DFT results

* NbCl5 on an a-HfO2 surface with an OH density of 6.7 nm⁻², intact molecule, surface coverage 0.84 nm^-2: RPBE-D3//r²SCAN+rVV10 (remark: not checked against measurements; one small patch, and a learned potential made the glass; a bond of the surface opens) energy of adsorption, negative when adsorption is favorable -1.98 eV